Within MS0, a neutral vacancy on the Sc sublattice (site 1 of 3) in Sc2Rh3Ga (space group #164) (36-atom cell) is found to have an electronic density of states near the Fermi level (within about 0.4 eV) of 0.316 states/eV per atom.

PdNb2Te4Se2 (space group Cm) was studied in hybrid DFT (HSE06), where its electronic density of states near the Fermi level (within about 0.4 eV) equals 0.194 states/eV per atom.

BaPtGaPbGe (space group #39) was studied in HSE12s, where its electronic density of states near the Fermi level (within about 0.4 eV) equals 0.324 states/eV per atom.

Within DFT (PBEsol), a neutral Ge interstitial in SnGeSi6 (space group P3m1) (32-atom cell) is found to have an electronic density of states near the Fermi level (within about 0.4 eV) of 0.265 states/eV per atom.

Within DFT (PBEsol), As substituting for Si in BaCuAlSi2 (space group I-4m2) (1 in 10) is found to have an electronic density of states near the Fermi level (within about 0.4 eV) of 0.344 states/eV per atom.

A neutral Si-on-Ir antisite in IrRhZnSi (space group #216) (64-atom cell) was studied in DFT (PBEsol), where its electronic density of states near the Fermi level (within about 0.4 eV) equals 0.444 states/eV per atom.

Within r²SCAN+D3(BJ)-ATM+SOC, Al-site Ga (13-fold site) in Ti6Ir7Al16 (space group #225) (1 in 16) (remark: doubtful) is found to have an electronic density of states near the Fermi level (within about 0.4 eV) of 0.497 states/eV per atom.

Within DFT (PBEsol), Si-site Ga (next to 6 Pd and 3 Zr) in ZrPdSi (space group #157) (1 in 9) is found to have an electronic density of states near the Fermi level (within about 0.4 eV) of 0.508 states/eV per atom.